Computed values

Compound & Symmetry & Method & Mean electron effective mass [electron masses] \\
\hline
monoclinic ScP$_5$ & P2$_1$/m, #11 & r2SCAN, over all directions & 0.44 \\